Computed values

crystal & space group & system & measured & theory & remark & result \\
\hline
monoclinic InBO3 & C2 & - & - & DFT-r2SCAN & - & heat of formation -2.18 eV atom⁻¹ \\
orthorhombic HfPtGe & Pnma & - & - & DFT-r2SCAN & - & heat of formation -0.96 eV atom⁻¹ \\
trigonal YAl2Ge2(01-12) surface & P-3m1 & - & - & DFT-r2SCAN & - & work function 4.16 eV \\
Dy5Mo(BO3)6 & P-1 & - & - & DFT-r2SCAN & - & incompressibility 155 GPa \\
LiCu2SbS4 & I-4 & (101) surface & - & r2SCAN+rVV10 & may be polar & surface energy per unit area 0.73 J/m2 \\
CdNiSi2O6 & C2/c & - & - & r2SCAN+U & - & heat of formation -2.41 eV atom⁻¹ \\
orthorhombic Ca3AlAs3 & Pnma & - & - & r2SCAN+rVV10 & - & incompressibility 52 GPa \\
LiTa7O12 & P-31m & - & - & a learned potential, on slabs that it relaxed and DFT didn't & - & ⟨γ⟩_Wulff (MLIP-relaxed slabs, not DFT-relaxed) 0.95 J/m2; surface area share of the dominant form in the equilibrium morphology (slabs relaxed by ML potential, not DFT) 63 %; Wulff shape flatness (MLIP-relaxed slabs, no DFT relaxation) 3.63; elongation of the Wulff polyhedron based on surface slabs relaxed by a machine-learned force field instead of DFT 1; Wulff particle sphericity Ψ (surface slabs relaxed by a machine-learning force field, not DFT) 0.71 \\
rhombohedral CsRaBiTeO6 & R-3m & - & - & DFT-PBEsol & - & shear modulus μ 63 GPa; elastic modulus 160 GPa \\
γ-CuI(100) surface & - & - & CuI (F-43m): ionisation energy 6 eV (photoemission threshold) & r2SCAN+rVV10 & - & ionization potential 5.21 eV \\
cubic RbBa7Zr8O24 & Pm-3m & - & - & DFT-r2SCAN & - & heat of formation -3.49 eV atom⁻¹ \\
Mg3HfBe2B26 & P-1 & (001) surface & - & HSE06, as a correction to r2SCAN+rVV10 & the crystal distorts in a learned potential & HSE06 ionization potential 4.34 eV; HSE06 electron affinity 3.17 eV \\